DFT results

At the r²SCAN+rVV10 level, ScKCs₂Br₆ (Fm-3m) shows an electron density of states mass of 9.2 m_e, an effective density of conduction states at 300 K of 7e+20 per cm³, a distance to the next conduction band of 0.00 eV, a hole mass of 2.2 m_e, a hole density of states mass of 7.9 m_e and an effective density of valence states at 300 K of 5.6e+20 per cm³. At the r²SCAN+U level, ScMnTlF₆ (P312) shows an electron density of states mass of 0.44 m_e, an effective density of conduction states at 300 K of 7.2e+18 per cm³, a distance to the next conduction band of its spin of 0.45 eV, a distance to the conduction bottom of the other spin of 0.29 eV, a hole mass of 7.1 m_e and a hole density of states mass of 5.3 m_e.